Computed values

cubic In2O3 / vdW-DF-cx (remark: doubtful: it includes the strain energy of another functional's geometry) / formation energy per atom -1.72 eV atom⁻¹; vs measured: formation enthalpy = -926 kJ/mol, or -1.92 eV/atom (bixbyite)
Ag7Cu3 (Amm2), (010) surface, 7.9 Å film / r2SCAN+SOC / workfunction 4.22 eV
cubic Fe14CoPt (Pm-3m, cubic), neutral Co on the Fe site (CoFe) (site 1 of 3), 32-atom supercell / DFT-r2SCAN / DOS within ~0.4 eV of E_F 0.538 states/eV per atom / spin polarisation in the vicinity of the Fermi level -50.26 % / net spin magnetisation per cell 79.23 μB / maximum atom-resolved spin moment 2.924 μB
tetragonal YPdAs2 (P4/nmm, tetragonal) / DFT-PBEsol / C33 142.9 GPa / C44 46.93 GPa / Voigt-Reuss-Hill Poisson ratio ν_VRH 0.306 / aggregate compressional wave velocity V_P 4.511 km/s / polycrystalline transverse sound velocity 2.384 km/s / Debye temperature from elastic constants 297.8 K
rhombohedral BiNiF6 (R-3, rhombohedral), Mn atom occupying a Ni lattice site (MnNi), 1 out of 4 / DFT-r2SCAN / substitution energy -4.24 eV
tetragonal Ti2Ru3Ga (P4/mmm, tetragonal) / AM05 (remark: doubtful) / DOS within ~0.4 eV of E_F 0.456 states/eV per atom
Pb4CdTe5, (100) film, about 8 Å thick ({322} on the underlying cubic axes) / HISS / electron affinity 4.09 eV
orthorhombic CoNi3Ge2Si2 (Amm2, orthorhombic), Ir atom occupying a Co lattice site (IrCo), 1 out of 4 / r2SCAN+rVV10 / DOS within ~0.4 eV of E_F 0.217 states/eV per atom
Pt2Ni2GeSi (P4mm), Pd substituting for Ni, 1 in 8 / DFT-HSE06 / substitution energy 0.08 eV
orthorhombic NbMo2ReS8 (Pmm2, orthorhombic), I atom occupying a S lattice site (IS) (next to 1 Mo and 2 Nb), 1 out of 16 / PET-MAD-S 1.6 (machine-learned potential) (remark: doubtful: it includes the strain energy of another functional's geometry) / substitution energy 1.08 eV
cubic Zr3Sn (Pm-3m, cubic) / DFT-PBEsol / DOS within ~0.2 eV of E_F 1.262 states/eV per atom / average Fermi velocity 3.127 10⁵ m/s
CrIr2Pd (R-3m), (11-20) surface, 4.0 Å film / DFT-HSE06 / calculated bandgap 0.00 eV
(110) tetragonal SrPbSe2 surface (P4/mmm, tetragonal), film 12.3 angstroms in thickness / BLYP / calculated direct band gap 1.502 eV
TaW3SSe7 (Cm) / DFT-r2SCAN (remark: doubtful: the cell's symmetry or starting geometry may have kept it from a lower structure) / DOS within ~0.4 eV of E_F 0.247 states/eV per atom
(0001) hexagonal CmCl3 surface (P6_3/m, hexagonal), film 4.1 angstroms in thickness / optPBE-vdW / E_vac − E_VBM 7.47 eV
(100) tetragonal La2AgGa2 surface (P4/mbm, tetragonal), film 7.1 angstroms in thickness / DFT-PBEsol / surface energy γ 1.09 J m⁻²
monoclinic TiMo2Si2Ge4 (C2, monoclinic) / DFT-r2SCAN / DOS within ~0.4 eV of E_F 0.369 states/eV per atom / enthalpy of mixing ΔH_mix from the C222 end members TiMo2Ge6 and TiMo2Si6 25.86 meV per atom
tetragonal CaY8 (I4/mmm, tetragonal) / DFT-r2SCAN / DOS within ~0.2 eV of E_F 1.743 states/eV per atom
cubic Ba2PoMnO6 (Fm-3m, cubic) / HSE12 (remark: not the ground state; doubtful) / electron band mass 0.25 m₀
(100) tetragonal YScSb surface (P4/nmm, tetragonal), film 8.6 angstroms in thickness / DFT-HSE06 / calculated bandgap 0.00 eV
monoclinic Y2GeO5 (C2/c, monoclinic), C atom occupying an O lattice site (CO) (site 5 of 5), 1 out of 20 / DFT (LDA) (remark: doubtful) / calculated largest energy gap near the Fermi level 1.807 eV
monoclinic SiGe3S4 (Cm, monoclinic) / PBEsol+D3(BJ) (remark: doubtful: it includes the strain energy of another functional's geometry) / formation energy per atom -0.34 eV atom⁻¹
monoclinic InBiS2 (C2/m, monoclinic) / DFT-r2SCAN / DOS within ~0.2 eV of E_F 0.139 states/eV per atom
orthorhombic Pb2CdSnS4 (Pmm2, orthorhombic), neutral Sn on the Cd site (SnCd), relative to the pure elements, supercell of 32 atoms / MS-PBEl (remark: doubtful: it includes the strain energy of another functional's geometry) / ΔE_f 0.32 eV
rhombohedral Mg3TiTa3N8 (R-3m, rhombohedral), neutral vacant Ta site (VTa), 30-atom supercell / DFT-r2SCAN / mean radial displacement of the defect's first coordination shell (positive outward) 0.161 Å / largest host-atom relaxation distance 0.265 Å
monoclinic CaCu4Al7Pb (C2, monoclinic), near pair / DFT-r2SCAN / length of lattice vector a 10.52 Å / cell parameter along the b axis 8.826 Å / lattice parameter c 10.53 Å / minimum distance between the two lead atoms 2.897 Å
WMnPd14 (P4/mmm), neutral Pd vacancy (site 2 of 5), 32-atom cell / DFT-PBEsol / DOS within ~0.4 eV of E_F 1.119 states/eV per atom / spin polarisation in the vicinity of the Fermi level 3.02 % / net spin magnetisation per cell 8.313 μB / maximum atom-resolved spin moment 3.816 μB
A15 Ti3Ir, Sc atom occupying a Ti lattice site (ScTi), 1 out of 24 / DFT-r2SCAN / substitution energy 0.69 eV
tetragonal AlGaPAs (I-4m2, tetragonal) / MACE-MPA-0 (machine-learned potential) / volume per atom 17.6 Å³ per atom
hexagonal ZnS, Cr atom occupying a Zn lattice site (CrZn), with 12.5% chromium / DFT-r2SCAN / length of lattice vector a 3.801 Å / lattice parameter c 6.303 Å / average distance from the dopant site to its 4 nearest neighbors 2.385 Å / atomic volume change ΔΩ/Ω_0 1.110 %
tetragonal Sc5RhAu4 (P4/mmm, tetragonal), neutral vacant Au site (VAu) (14-fold site), 40-atom supercell / DFT-r2SCAN / DOS within ~0.4 eV of E_F 0.680 states/eV per atom
(11-20) hexagonal KBaSb surface (P6_3/mmc, hexagonal), film 11.9 angstroms in thickness / MS2 / electron affinity 2.18 eV